Compound & Symmetry & Case & Theory & Surface energy per unit area [J/m2] \\
\hline
orthorhombic CoHfSi(1 0 1) slab & Pnma, no. 62 & - & r2SCAN & 2.2 \\
hexagonal Mn$_3$Hf$_2$Ge(11$\bar{2}$0) slab & P6$_3$/mmc, no. 194 & - & r2SCAN & 1.9 \\
tetragonal BeCu$_3$(1 0 1) slab & P4/mmm, no. 123 & - & r2SCAN & 1.9 \\
monoclinic tetraarsenic pentasulfide (As$_4$S$_5$) & P2$_1$/m, no. 11 & (0 1 1) slab & r2SCAN+rVV10 & 0.2 \\
hexagonal Pt$_2$ScB(10$\bar{1}$1) slab & P6$_2$22, no. 180 & - & r2SCAN & 1.9 \\
orthorhombic thulium cobaltite(1 2 1) slab & - & no spin & r2SCAN+U & 1.9 \\
triclinic Ni$_7$Hf$_3$(1 0 $\bar{1}$) slab & P$\bar{1}$, no. 2 & no spin & r2SCAN & 2.4 \\
rhombohedral SnLiS$_2$(01$\bar{1}$2) slab & R$\bar{3}$m, no. 166 & - & r2SCAN+rVV10 & 0.3 \\